Formula & Space group & System & Functional & Remark & Result \\
\hline
bixbyite indium(III) oxide & - & $\mathrm{Se_{O}}$ defect, net spin 1 μB at charge +3 and 0 μB at charge +2, in a metastable form at charge +3 & HSE & it has rearranged away from the named sites; one charge is never the lowest (negative U) & mass-weighted displacement ΔQ between charge states +3 and +2 2.99 amu^½ Å; maximum atomic displacement between charge states +3 and +2 0.23 Å \\
beta-silicon nitride & #176 & $\mathrm{C_{Si}}$-$\mathrm{C_{Si}}$ associate, net spin 1 μB at charge +1 and 0 μB at charge 0, in a metastable form at charge +1 & r²SCAN & the pair isn't bound at some charges & mass-weighted displacement ΔQ between charge states +1 and 0 1.09 amu^½ Å; maximum atomic displacement between charge states +1 and 0 0.13 Å \\
wurtzite aluminum nitride & - & $\mathrm{Ca_{Al}}$-$\mathrm{V_{N}}$ associate, net spin 1 μB at charge -1 and 0 μB at charge -2 & DD-r²SCAN & - & mass-weighted displacement ΔQ between charge states -1 and -2 2.37 amu^½ Å; maximum atomic displacement between charge states -1 and -2 0.20 Å \\
monoclinic hafnia & #14 & $\mathrm{Si_{Hf}}$-$\mathrm{V_{O}}$ associate, on the O site with 3 Hf neighbours at a mean 2.08 Å, net spin 0 μB at charge -2 and 1 μB at charge -3, in a metastable form at charge -2 & HSE & it has rearranged away from the named sites; one charge is never the lowest (negative U) & mass-weighted displacement ΔQ between charge states -2 and -3 4.55 amu^½ Å; maximum atomic displacement between charge states -2 and -3 0.49 Å \\
extra O atom at an interstitial site near the amorphous Al$_{2}$O$_{3}$/amorphous InGa$_{3}$Zn$_{2}$O$_{8}$ interface & - & 5.4 Å into the amorphous Al2O3 from interface 1, bonded to 1 Al + 1 O at charge 0, bonded to 3 Al at charge -2 & HSE & one site in one model; this method missed its lab check; includes rebonding & mass-weighted displacement ΔQ between charge states 0 and -2 12.2 amu^½ Å \\
sapphire (aluminum oxide) & - & $\mathrm{Co_{Al}}$ defect, net spin 0 μB at charge 0 and 1 μB at charge -1, in a metastable form at charge -1 & DD-r²SCAN & a lower electronic state was found & mass-weighted displacement ΔQ between charge states 0 and -1 1.63 amu^½ Å; maximum atomic displacement between charge states 0 and -1 0.14 Å \\
zircon (ZrSiO$_{4}$) & - & $\mathrm{P_{Si}}$ defect, net spin 0 μB at charge +1 and 1 μB at charge 0 & HSE & one charge is never the lowest (negative U) & mass-weighted displacement ΔQ between charge states +1 and 0 1.27 amu^½ Å; maximum atomic displacement between charge states +1 and 0 0.09 Å \\
hydrogen interstitial near the interface of nitrided SiO$_{2}$ on polar 4H-SiC surfaces & - & 0.2 Å into the amorphous SiO2 from interface 2, the C face, (000-1), of 4H-SiC against nitrided SiO2, bonded to 1 N at charge +1, bonded to 1 C at charge -1 & HSE & one site in one model; includes a wider rearrangement of the stack; its rebonding leaves an atom further out short of a bond; this method missed its lab check; includes rebonding & mass-weighted displacement ΔQ between charge states +1 and -1 10.8 amu^½ Å \\
α-gallium(III) nitride & - & $\mathrm{Li_{Ga}}$-$\mathrm{Mg_{Ga}}$ associate, net spin 1 μB at charge 0 and 2 μB at charge -1, in a metastable form at charge 0 & HSE & may be a broken-symmetry spin state & mass-weighted displacement ΔQ between charge states 0 and -1 1.78 amu^½ Å; maximum atomic displacement between charge states 0 and -1 0.19 Å \\
N on O's site near the interface of amorphous Al2O3 on amorphous In3GaZn2O8 & - & 0.1 Å into the amorphous In3GaZn2O8 from interface 1, at a site bonded to 1 Al + 1 Ga + 1 In & HSE & one site in one model; a metastable level; the glass itself may hold the carrier; not converged with the cell's size; this method missed its lab check; includes rebonding & mass-weighted displacement ΔQ between charge states +1 and 0 14.5 amu^½ Å \\
zinc blende gallium(III) arsenide & #216 & $\mathrm{As_{Ga}}$-$\mathrm{H_{i}}$ associate, net spin 0 μB at charge +1 and 1 μB at charge 0, in a metastable form at charge +1 & HISS & one charge is never the lowest (negative U) & mass-weighted displacement ΔQ between charge states +1 and 0 1.62 amu^½ Å; maximum atomic displacement between charge states +1 and 0 0.07 Å \\
4H-SiC & P63mc & Si on C's site next to interstitial O, on the quasi-cubic site of C, net spin 1 μB at charge +3 and 0 μB at charge +2 & DD-r²SCAN & one charge is never the lowest (negative U) & mass-weighted displacement ΔQ between charge states +3 and +2 1.43 amu^½ Å; maximum atomic displacement between charge states +3 and +2 0.19 Å \\
ordered Hf$_{0.5}$Zr$_{0.5}$O$_{2}$ & #7 & $\mathrm{F_{O}}$-$\mathrm{H_{i}}$ associate, on the O site with 1 Hf + 2 Zr neighbours at a mean 2.11 Å, net spin 0 μB at charge +2 and 1 μB at charge +1 & HSE & one charge is never the lowest (negative U); the pair isn't bound at some charges & mass-weighted displacement ΔQ between charge states +2 and +1 2.07 amu^½ Å; maximum atomic displacement between charge states +2 and +1 0.20 Å \\
tetragonal STO & - & $\mathrm{Ag_{Ti}}$ defect, net spin 1 μB at charge 0 and 2 μB at charge -1 & HISS & one charge is never the lowest (negative U); depends on the cell's size; may include a distortion of the host itself & mass-weighted displacement ΔQ between charge states 0 and -1 1.95 amu^½ Å; maximum atomic displacement between charge states 0 and -1 0.14 Å \\
monoclinic zirconium dioxide & #14 & $\mathrm{Cl_{O}}$ defect, on the O site with 3 Zr neighbours at a mean 2.09 Å, net spin 0 μB at charge +3 and 1 μB at charge +2, in a metastable form at charge +2 & r²SCAN & it has rearranged away from the named sites; the same atoms are lower as another defect; one charge is never the lowest (negative U); one charge would lose its carrier to a band & mass-weighted displacement ΔQ between charge states +3 and +2 5.87 amu^½ Å; maximum atomic displacement between charge states +3 and +2 0.75 Å \\
diamond cubic Si & Fd-3m & Au on Si's site next to interstitial Na, net spin 0 μB at charge 0 and 1 μB at charge -1, in a metastable form at charge 0 & r²SCAN & the spin is unsure & mass-weighted displacement ΔQ between charge states 0 and -1 2.65 amu^½ Å; maximum atomic displacement between charge states 0 and -1 0.14 Å \\
hafnon (hafnium orthosilicate) & - & vanadium atom occupying a hafnium lattice site, net spin 2 μB at charge -1 and 3 μB at charge -2 & DD-r²SCAN & - & mass-weighted displacement ΔQ between charge states -1 and -2 2.41 amu^½ Å; maximum atomic displacement between charge states -1 and -2 0.27 Å \\
N on the Si site near the interface of SiO$_{2}$ on Si(001) & - & 1.5 Å into the Si from interface 2, at a site bonded to 2 O + 2 Si & HSE & one site in one model; one charge is only metastable; includes a wider rearrangement of the stack; its rebonding leaves an atom further out short of a bond; this method missed its lab check & mass-weighted displacement ΔQ between charge states +1 and 0 2.4 amu^½ Å \\
zinc blende gallium(III) phosphide & - & $\mathrm{Ta_{Ga}}$ defect, net spin 0 μB at charge +2 and 1 μB at charge +1 & HSE & - & mass-weighted displacement ΔQ between charge states +2 and +1 1.21 amu^½ Å; maximum atomic displacement between charge states +2 and +1 0.04 Å \\
B1 magnesia & - & $\mathrm{Au_{Mg}}$ defect, net spin 0 μB at charge +3 and 1 μB at charge +2 & r²SCAN & - & mass-weighted displacement ΔQ between charge states +3 and +2 1.46 amu^½ Å; maximum atomic displacement between charge states +3 and +2 0.21 Å \\
BN (boron nitride) & #216 & vanadium atom occupying a boron lattice site, net spin 1 μB at charge +1 and 2 μB at charge 0 & DD-r²SCAN & - & mass-weighted displacement ΔQ between charge states +1 and 0 0.54 amu^½ Å; maximum atomic displacement between charge states +1 and 0 0.05 Å \\
zinc-blende SiGe & F-43m & vacancy of Ge next to interstitial O, an ordered alloy, net spin 1 μB at charge -1 and 0 μB at charge -2 & DD-r²SCAN & the same atoms are lower as another defect & mass-weighted displacement ΔQ between charge states -1 and -2 2.38 amu^½ Å; maximum atomic displacement between charge states -1 and -2 0.13 Å \\
alpha-quartz silicon dioxide & #154 & $\mathrm{S_{O}}$-$\mathrm{Zr_{Si}}$ associate, net spin 1 μB at charge +1 and 0 μB at charge 0 & DD-r²SCAN & it has rearranged away from the named sites & mass-weighted displacement ΔQ between charge states +1 and 0 9.69 amu^½ Å; maximum atomic displacement between charge states +1 and 0 0.83 Å \\
diamond-cubic Ge & Fd-3m & C on Ge's site next to N on Ge's site, net spin 1 μB at charge -2 and 0 μB at charge -3 & r²SCAN & it has rearranged away from the named sites; one charge is never the lowest (negative U); depends on the cell's size; one charge would lose its carrier to a band & mass-weighted displacement ΔQ between charge states -2 and -3 1.98 amu^½ Å; maximum atomic displacement between charge states -2 and -3 0.09 Å \\
B4 zinc(II) oxide & - & $\mathrm{Ir_{Zn}}$ defect, net spin 0 μB at charge +3 and 1 μB at charge +2 & r²SCAN & one charge would lose its carrier to a band & mass-weighted displacement ΔQ between charge states +3 and +2 3.52 amu^½ Å; maximum atomic displacement between charge states +3 and +2 0.21 Å \\
sinoite (disilicon dinitride oxide) & - & $\mathrm{Cu_{Si}}$ defect, net spin 3 μB at charge 0 and 2 μB at charge -1 & HSE & - & mass-weighted displacement ΔQ between charge states 0 and -1 1.27 amu^½ Å; maximum atomic displacement between charge states 0 and -1 0.13 Å \\
rhombohedral LAO & #167 & $\mathrm{Ni_{Al}}$ defect, net spin 0 μB at charge +1 and 1 μB at charge 0 & r²SCAN & - & mass-weighted displacement ΔQ between charge states +1 and 0 1.96 amu^½ Å; maximum atomic displacement between charge states +1 and 0 0.14 Å \\
near-interface oxygen vacancy in a-La$_{2}$O$_{3}$/a-HfO$_{2}$ & - & 4.1 Å into the amorphous HfO2 from interface 2, at a site bonded to 3 Hf & HSE & one site in one model; the glass itself may hold the carrier; this method missed its lab check; includes rebonding & mass-weighted displacement ΔQ between charge states 0 and -2 11.4 amu^½ Å \\